Calculated properties

formula & space group & method & result \\
\hline
Ti$_{2}$KCO$_{2}$ & P$\bar{3}$m1, trigonal & DFT-r2SCAN & density 4.29 g/cm3; cohesion energy 6.03 eV/atom; electronic DOS g(E$_{F}$) 0.223 per eV per atom \\
LaSrSe$_{2}$ & P4/nmm, tetragonal & DFT-r2SCAN & volume 29 A^3/atom \\